Calculated properties

* O adatom on freestanding 1L-WS2 (2H, biaxial strain ε = +4%): rev-vdW-DF2 (remark: not checked against measurements) binding energy of the free neutral atom to the sheet (positive if bound) 3.61 eV
* intralayer Ni interstitial in free-standing monolayer 2H-MoTe2: r2SCAN+rVV10 (remark: not checked against measurements) binding energy of the free neutral atom to the sheet (positive if bound) 3.96 eV
* intralayer Al interstitial in free-standing monolayer 2H-WSe2: rev-vdW-DF2 (remark: the same atoms are lower as another defect; not checked against measurements) binding energy of the free neutral atom to the sheet (positive if bound) -1.00 eV
* interstitial Mo inside the layer in free-standing monolayer MoS2 (2H) under 4% biaxial tension: rev-vdW-DF2 (remark: not checked against measurements) binding energy of the free neutral atom to the sheet (positive if bound) 3.93 eV